Computed values

Formula & Symmetry & System & Method & Result \\
\hline
SrNb$_2$Se$_4$ & No. 31 & - & DD-r2SCANH with spin-orbit coupling & difference between the lowest direct and fundamental band gaps (E$_{dir}$ − E$_g$) in DD-r2SCANH 0.28 eV \\
CsSiI3 & Pm-3m & - & r2SCAN+rVV10 & magnetic moment per atom 0.00 μ_B/atom \\
ThRuH$_3$ & No. 221 & - & PBE & magnetic moment per atom 0.00 μ_B/atom \\
BaAu$_2$Bi$_2$ & No. 65 & - & PBE & crystallographic density D$_x$ 10.70 g/cc; decomposition energy (negative if stable) 125 meV atom⁻¹; cohesive energy E$_c$ 3.02 eV/atom; DOS(E$_F$) 0.49 per eV per atom \\
K4LiGaO4 & I222 & temperature: 300 & Boltzmann equation in PET-MAD, on a structure that the potential relaxed and DFT didn't & mean LTC at room temperature (phonon Boltzmann equation, machine-learned force field) 1.06 W m⁻¹ K⁻¹; maximum directional lattice thermal conductivity κ$_{lat}$ at room temperature (BTE with MLIP force constants) 1.33 W m⁻¹ K⁻¹; lowest directional lattice thermal conductivity at room temperature from the Boltzmann transport equation with a machine-learning interatomic potential 0.84 W m⁻¹ K⁻¹; κ$_{ph}$ anisotropy ratio (max/min, 300 K, MLFF + BTE) 1.59; Tr(κ$_L$)/3 of the isotope-pure crystal at room temperature from the phonon Boltzmann equation with an ML interatomic potential 1.07 W m⁻¹ K⁻¹; phonon ⟨Γ/ω⟩ at room temperature (MLIP, BTE) 7.3 % \\
AuTh$_2$N$_2$ & No. 139 & - & r2SCAN & crystallographic density D$_x$ 10.97 g/cc; decomposition energy (negative if stable) 0 meV atom⁻¹; cohesive energy E$_c$ 6.57 eV/atom; DOS(E$_F$) 0.31 per eV per atom \\
thallium(I) tellurite (Tl$_2$TeO$_3$) & No. 31 & - & DD-r2SCANH with spin-orbit coupling & calculated VBM–CBM gap 3.35 eV \\
NiSc$_2$RuTe$_2$ & No. 122 & - & r2SCAN+rVV10 & electron density-of-states effective mass 1.41 m_e; lightest principal electron mass 0.75 m_e; heaviest principal electron mass 1.57 m_e; CB to CB+1 separation ΔE at the CBM k-point 0.12 eV; density of states effective mass of holes m$_{dh}$ 0.47 m_e; smallest principal effective mass of holes 0.41 m_e \\
LiBrO3·H2O & Cm & - & rev-vdW-DF2 & heat of formation -0.79 eV/atom \\
LiAl2 & I4/mmm & wavelength: 633, thickness: 10 & PBEsol, from the optical spectrum & Drude plasma frequency 7.71 eV \\
Rb$_4$Ta$_3$SbO$_{12}$ & No. 5 & - & r2SCAN & volume per atom 16.7 A^3/atom \\
Y2NbRu3 & P63/mmc & - & PBEsol with the coupling to phonons & Sommerfeld coefficient 21.56 mJ/(mol K²) \\